{"formula": "orthorhombic FeAl6", "sg": "Cmcm, #63", "case": "neutral O_i defect, calculated in a cell of 28 atoms", "xc": "WC", "density of states within about 0.4 eV of the Fermi level [states/eV per atom]": 0.356}
{"formula": "trigonal ordered Si0.5Ge0.375Sn0.125", "sg": "P3m1, #156", "case": "neutral V_Ge defect (next to 4 Si), calculated in a cell of 32 atoms", "xc": "rSCAN", "density of states within about 0.4 eV of the Fermi level [states/eV per atom]": 0.177}
{"formula": "CaCuO2", "sg": "P4/mmm", "case": "Na substituting for Ca, 1 in 8", "xc": "DFT-PBE", "density of states within about 0.4 eV of the Fermi level [states/eV per atom]": 0.239}
{"formula": "trigonal MoVS2Se2", "sg": "P3m1, #156", "case": "neutral v_Se defect (next to 3 V), calculated in a cell of 24 atoms", "xc": "DFT (LDA)", "density of states within about 0.4 eV of the Fermi level [states/eV per atom]": 0.275, "net spin moment of the cell [μB]": 0.002, "largest spin moment on one atom [μB]": 0.002}
{"formula": "ZrTaSe4", "case": "free-standing 2D crystal", "xc": "DFT-PBE", "density of states within about 0.4 eV of the Fermi level [states/eV per atom]": 0.416}
{"formula": "rutile chromium dioxide", "sg": "P42/mnm, #136", "case": "Al_Cr defect, 1/8 substitution", "xc": "DFT-PBEsol", "density of states within about 0.4 eV of the Fermi level [states/eV per atom]": 0.387, "spin polarisation near the Fermi level [%]": 98.61, "net spin moment of the cell [μB]": 13, "largest spin moment on one atom [μB]": 2.001}
{"formula": "rhombohedral GST124", "sg": "R-3m, #166", "xc": "DFT-PBEsol", "density of states within about 0.4 eV of the Fermi level [states/eV per atom]": 0.462}
{"formula": "TaNb", "sg": "P4/nmm", "case": "Hf substituting for Ta (next to 4 Nb and 4 Ta), 12.5% Hf", "xc": "DFT-PBE", "density of states within about 0.4 eV of the Fermi level [states/eV per atom]": 1.394}
{"formula": "hexagonal TiCu", "sg": "P-6m2, #187", "xc": "optB88-vdW", "density of states within about 0.4 eV of the Fermi level [states/eV per atom]": 1.083}
{"formula": "monoclinic Hf3Ta3BC5", "sg": "Cm, #8", "case": "Ti_Ta defect (next to 1 B and 5 C), doped with 11.1% titanium", "xc": "DFT-r2SCAN", "density of states within about 0.4 eV of the Fermi level [states/eV per atom]": 0.235}
{"formula": "tetragonal Sr2HfRuO6", "sg": "I4/m, #87", "case": "neutral V_Sr defect, calculated in a cell of 30 atoms", "xc": "MS2", "remark": "doubtful", "density of states within about 0.4 eV of the Fermi level [states/eV per atom]": 0.141, "net spin moment of the cell [μB]": 8, "largest spin moment on one atom [μB]": 1.782}
{"formula": "TiSn3Se8", "sg": "C2/m", "xc": "PBE+D3(BJ)", "density of states within about 0.4 eV of the Fermi level [states/eV per atom]": 0.272}
{"formula": "In2GaSb3", "sg": "P3m1", "case": "Hg substituting for In (site 2 of 2), 1 in 8", "xc": "AM05", "density of states within about 0.4 eV of the Fermi level [states/eV per atom]": 0.150}
{"formula": "orthorhombic TaWMoN3", "sg": "Pmn21, #31", "case": "neutral V_Ta defect, calculated in a cell of 24 atoms", "xc": "LAK", "density of states within about 0.4 eV of the Fermi level [states/eV per atom]": 0.304}
{"formula": "trigonal TaWS2Se2", "sg": "P3m1, #156", "case": "Br_S defect (next to 3 W), 1/8 substitution", "xc": "DFT (LDA)", "remark": "doubtful: the average over energy may be far from the value at the Fermi level itself, and can even change the other way", "density of states within about 0.4 eV of the Fermi level [states/eV per atom]": 0.344}
{"formula": "trigonal HfZrCN", "sg": "P3m1, #156", "case": "S_N defect, 1/9 substitution", "xc": "DFT-PBE", "density of states within about 0.4 eV of the Fermi level [states/eV per atom]": 0.309}